We ran DFT-HSE06 on Ga substituting for Si (site 3 of 5) in Ge2Si5C (P3m1) (5% Ga) and found that its density of states within about 0.4 eV of the Fermi level is 0.068 states/eV per atom. When a (110) film of NiAlP (about 12 Å thick (on the ordered crystal's own axes), with In for the outermost Al) is calculated with DFT-r2SCAN, the calculated band gap is 0.0 eV. When the (110) surface of Ni2P2O7 (C2/m) (9.9 Å film) is calculated with DFT-PBEsol (remark: not the ground state), the net magnetic moment is 0.4 μB per atom. When a neutral H interstitial defect (H<sub>i</sub>) in tetragonal Hf<sub>9</sub>In<sub>2</sub>Al (P4/mmm) (24-atom cell) is calculated with OFR2, the density of states within about 0.4 eV of the Fermi level is 0.786 states/eV per atom. We ran vdW-DF3-opt2 on Ti2CrRh (P4/mmm) and found that its volume is 14 Å³ per atom. When Al substituting for Zn in ZnNi2Se4 (I41/amd) (1 in 4) is calculated with DFT-r2SCAN, the density of states within about 0.4 eV of the Fermi level is 0.629 states/eV per atom. When trigonal Zr<sub>6</sub>PtGe<sub>2</sub> (P31m) is calculated with DFT-HSE06, the density of states within about 0.4 eV of the Fermi level is 0.761 states/eV per atom. We ran DFT-HSE06 on AgTeCl2F4 (I4/mmm) and found that its calculated band gap is 0.0 eV. We ran rev-vdW-DF2 on a Se-for-S substitution (Se<sub>S</sub>) (site 3 of 7) in trigonal TaW<sub>3</sub>S<sub>7</sub>Te (P3m1) (1 in 28) and found that its density of states within about 0.4 eV of the Fermi level is 0.216 states/eV per atom. We ran rVV10 on triclinic MoTlOI<sub>4</sub> (P1) (remark: not the ground state; doubtful: the moment doesn't fit the electron count, so bands are partly filled on this k-mesh) and found that its largest spin moment on one atom is 0.450 μB. When Ag substituting for Pd (site 3 of 5) in Pd12Au3Bi (P4/mmm) (1 in 24) is calculated with DFT-r2SCAN, the substitution energy is -0.1 eV. We ran DFT-HSE06 on neutral interstitial La (La<sub>i</sub>) in cubic Fr<sub>2</sub>LaAgBr<sub>6</sub> (Fm-3m) (40-atom cell) and found that its calculated widest gap near the Fermi level is 2.639 eV, its calculated gap between filled and empty levels is 0.745 eV, its net spin moment of the cell is 3 μB and its largest spin moment on one atom is 0.880 μB. When a sheet of β-InSe (P6<sub>3</sub>/mmc) (1 layer) is calculated with rev-vdW-DF2, the mean electron effective mass is 0.18 electron masses. When a Hg-for-Ga substitution (Hg<sub>Ga</sub>) in orthorhombic Mg<sub>3</sub>Ga (Pmmn) (1 in 8) is calculated with HLE17, the density of states within about 0.4 eV of the Fermi level is 0.385 states/eV per atom. We ran r2SCAN+rVV10 on a neutral missing Pd atom (v<sub>Pd</sub>) in rhombohedral Sc<sub>4</sub>Pd<sub>2</sub>NiZn (R-3m) (32-atom cell, from the pure elements) and found that its formation energy is 2.3 eV. We ran DFT-r2SCAN on a (100)-oriented surface of tetragonal AgCd<sub>2</sub>AlSe<sub>4</sub> (I-42m) (6.0 Å film) and found that its surface energy is 0.6 J/m². When the (110) surface of Cs2TlMnCl6 (Fm-3m) (11.2 Å film) is calculated with DFT-PBEsol, the mean distance to the nearest neighbour is 2.654 Å, the distance between the film's outermost nuclei is 10.41 Å and the shortest distance between two atoms is 2.240 Å. When a (11-20)-oriented surface of hexagonal SrGa<sub>5</sub> (P6/mmm) (4.6 Å film) is calculated with DFT-PBEsol, the surface energy is 0.7 J/m². We ran optB88-vdW on rock-salt TaC (Fm-3m) and found that its density of states within about 0.4 eV of the Fermi level is 0.318 states/eV per atom. When a (100)-oriented surface of orthorhombic HfNbN<sub>2</sub> (Pbcm) (12.2 Å film) is calculated with r2SCAN+SOC, the work function is 4.1 eV. We ran PBEsol+DMFT on Zn substituting for Si in Mn3Si (Fm-3m) (1 in 8) and found that its largest lasting moment of a d shell in the paramagnet is 2.394 μB and its largest instantaneous moment of a d shell is 2.837 μB. When SrSnF6 (Immm) is calculated with DFT-HSE06, the lattice constant a is 6.209 Å, the lattice constant b is 6.205 Å, the lattice constant c is 8.779 Å, the density is 3.145 g/cm³, the mean distance to the nearest neighbour is 2.028 Å and the mean distance from Sn to its 6 nearest neighbours is 1.973 Å. We ran SevenNet-l3i5 (machine-learned potential) on a Sn-for-Pb substitution (Sn<sub>Pb</sub>) in trigonal Ti<sub>6</sub>Pb<sub>2</sub>O (P-3m1) (1 in 6) and found that its substitution energy is -1.0 eV. When a Br-for-Te substitution (Br<sub>Te</sub>) in orthorhombic KMgTlSiTe<sub>4</sub> (I222) (1 in 16) is calculated with vdW-DF-C09, the net spin moment of the cell is 1 μB and the largest spin moment on one atom is 0.439 μB. We ran DFT-PBEsol on a Co-for-Fe substitution (Co<sub>Fe</sub>) (site 1 of 2) in dhcp FeH (6.25% Co) and found that its density of states within about 0.4 eV of the Fermi level is 0.590 states/eV per atom, its spin polarisation near the Fermi level is -8.08 %, its net spin moment of the cell is 29.35 μB and its largest spin moment on one atom is 2.001 μB. When a (110)-oriented surface of cubic BaSrMgIn (F-43m) (11.7 Å film) is calculated with DFT-PBEsol, the work function is 2.4 eV. We ran DFT-PBEsol on a Pb-for-Sr substitution (Pb<sub>Sr</sub>) in trigonal SrAg<sub>2</sub>S<sub>2</sub> (P-3m1) (1 in 9) and found that its substitution energy is 3.5 eV. We ran SOGGA on IrAu2Zn5 (I4/mmm) and found that its density of states within about 0.2 eV of the Fermi level is 0.269 states/eV per atom. When Br substituting for Cl in SmBi2O4Cl (P4/mmm) (1 in 4) is calculated with DFT-HSE06, the net spin moment of the cell is 20 μB and the largest spin moment on one atom is 4.973 μB. When an I-for-Cl substitution (I<sub>Cl</sub>) (next to 1 Mn) in tetragonal Rb<sub>2</sub>MnCl<sub>4</sub> (I4/mmm) (1 in 16) is calculated with DFT (LDA), the net spin moment of the cell is 0.000 μB and the largest spin moment on one atom is 4.293 μB. When a neutral H interstitial in ScOsGe (P-62m) (27-atom cell) is calculated with HISS, the density of states within about 0.4 eV of the Fermi level is 0.175 states/eV per atom. We ran DFT-r2SCAN on a (100)-oriented surface of monoclinic Ag<sub>4</sub>ZnIn<sub>2</sub> (C2/m) (11.6 Å film) and found that its work function is 4.0 eV.